First-principles data

| Compound | Case | Method | Remark | Intrinsic coercive field from the path's steepest slope (forward) [MV/cm] | Intrinsic coercive field from the path's steepest slope (backward) [MV/cm] |
|---|---|---|---|---|---|
| polar orthorhombic (Pca21) HfO2 with Ti on 6.25% of the cation sites | (001) film at 0% biaxial strain, one quasi-random Hf30Ti2O64 cell, uniform polarization reversal with the polar and spacer layers swapping roles | r2SCAN+rVV10 | this method missed its lab check; real films switch at far lower fields | 23.3 | 21.6 |
| polar orthorhombic Hf0.5Zr0.5O2 (space group Pca2_1) with 6.25% of the cations replaced by Ca and 12.5% by Ta | stress-free, one quasi-random Hf13Zr13Ta4Ca2O64 cell, uniform polarization reversal through the tetragonal structure | DFT (LDA) | the same calculation in r2SCAN+rVV10 missed its lab check; the tetragonal structure is distorted; real films switch at far lower fields | 12.5 | 14.7 |
| polar orthorhombic (Pca21) HfO2 with Na on 6.25% of the cation sites and compensating vacancies on 4.69% of the O sites | stress-free, one quasi-random Hf30Na2O61 cell, uniform polarization reversal with oxygen crossing the cation planes, through Pbcm | r2SCAN+rVV10 | this method missed its lab check; real films switch at far lower fields | 23.3 | 19.4 |
| polar o-Hf0.75Zr0.25O2 with 12.5% of the cations replaced by Gd and 3.12% of the O sites left vacant as compensation | stress-free, one quasi-random Hf21Zr7Gd4O62 cell, uniform polarization reversal with the polar and spacer layers swapping roles | DFT-PBEsol | the same calculation in r2SCAN+rVV10 missed its lab check; real films switch at far lower fields | 8.2 | 1.1 |
| calcium- and titanium-codoped wurtzite AlN, with 16.7% and 16.7% of cation sites occupied, respectively | (0001) film at +1% biaxial strain, one quasi-random Al32Ca8Ti8N48 cell, uniform polarization reversal through the layered hexagonal structure | r2SCAN+rVV10 | this method missed its lab check; real films switch at far lower fields | 26.9 | 25.2 |
| strontium- and hafnium-codoped wurtzite AlN, with 8.33% and 8.33% of cation sites occupied, respectively | stress-free, one quasi-random Al40Sr4Hf4N48 cell, uniform polarization reversal through the layered hexagonal structure | DFT (LDA) | the same calculation in r2SCAN+rVV10 missed its lab check; real films switch at far lower fields | 31.1 | 25.1 |
| wurtzite GaN with Sr on 12.5% of the cation sites and Ge on 12.5% of the cation sites | stress-free, one quasi-random Ga36Sr6Ge6N48 cell, uniform polarization reversal through the layered hexagonal structure | DFT-r2SCAN | the same calculation in r2SCAN+rVV10 missed its lab check; real films switch at far lower fields | 52.5 | 54.8 |
| polar orthorhombic ZrO2 (space group Pca2_1) with 3.12% of the cations replaced by Zn and 3.12% by Mo | stress-free, one quasi-random Zr30ZnMoO64 cell, uniform polarization reversal through the tetragonal structure | r2SCAN+rVV10 | this method missed its lab check; real films switch at far lower fields | 6.9 | 7.2 |
| polar orthorhombic (Pca21) HfO2 with Ba on 3.12% of the cation sites and Ta on 6.25% of the cation sites | stress-free, one quasi-random Hf29Ta2BaO64 cell, uniform polarization reversal with oxygen crossing the cation planes, through Pbcm | DFT-r2SCAN | the same calculation in r2SCAN+rVV10 missed its lab check; real films switch at far lower fields | 18.0 | 19.3 |
| polar orthorhombic ZrO2 (space group Pca2_1) with 3.12% of the cations replaced by Ba and 3.12% by W | stress-free, one quasi-random Zr30BaWO64 cell, uniform polarization reversal with oxygen crossing the cation planes, through Pbcm | DFT (LDA) | the same calculation in r2SCAN+rVV10 missed its lab check; real films switch at far lower fields | 13.9 | 16.7 |
| polar orthorhombic (Pca21) Hf0.5Zr0.5O2 | (101) film at -1% biaxial strain, one quasi-random Hf16Zr16O64 cell, uniform polarization reversal with the polar and spacer layers swapping roles | DFT-PBEsol | the same calculation in r2SCAN+rVV10 missed its lab check; real films switch at far lower fields | 12.6 | 14.2 |
| polar orthorhombic (Pca21) HfO2 with Gd on 6.25% of the cation sites and compensating vacancies on 1.56% of the O sites | (111) film at +2% biaxial strain, one quasi-random Hf30Gd2O63 cell, uniform polarization reversal with oxygen crossing the cation planes, through Pbcm | DFT-r2SCAN | the same calculation in r2SCAN+rVV10 missed its lab check; real films switch at far lower fields | 20.0 | 19.2 |
| polar orthorhombic (Pca21) ZrO2 with Zn on 3.12% of the cation sites and W on 3.12% of the cation sites | stress-free, one quasi-random Zr30ZnWO64 cell, uniform polarization reversal with the polar and spacer layers swapping roles | r2SCAN+rVV10 | this method missed its lab check; another path to the same state is lower; real films switch at far lower fields | 12.2 | 11.7 |
| polar o-HfO2 with 6.25% of the cations replaced by Ag and 4.69% of the O sites left vacant as compensation | stress-free, one quasi-random Hf30Ag2O61 cell, uniform polarization reversal with oxygen crossing the cation planes, through Pbcm | DFT-PBEsol | the same calculation in r2SCAN+rVV10 missed its lab check; real films switch at far lower fields | 24.9 | 17.0 |
| polar orthorhombic (Pca21) HfO2 with Ca on 3.12% of the cation sites and Ta on 6.25% of the cation sites | stress-free, one quasi-random Hf29Ta2CaO64 cell, uniform polarization reversal through the tetragonal structure | DFT-PBEsol | the same calculation in r2SCAN+rVV10 missed its lab check; real films switch at far lower fields | 17.1 | 17.3 |
| polar orthorhombic (Pca21) HfO2 with Ba on 3.12% of the cation sites and Nb on 6.25% of the cation sites | stress-free, one quasi-random Hf29Nb2BaO64 cell, uniform polarization reversal with oxygen crossing the cation planes, through Pbcm | DFT-PBEsol | the same calculation in r2SCAN+rVV10 missed its lab check; real films switch at far lower fields | 17.4 | 18.5 |